| Crystal | Case | Functional | Remark | Core-level B 1s binding-energy shift (relative to the perfect crystal) [eV] |
|---|---|---|---|---|
| c-boron nitride | pair made of N-site O and a B monovacancy, charge -2, atom: B with 1 O at 1.52 Å and 3 N at 1.55 to 1.57 Å, 1.5 Å from the defect | PBEsol ΔSCF on r2SCAN geometries | such values missed their lab check, which had only other elements | -0.33 |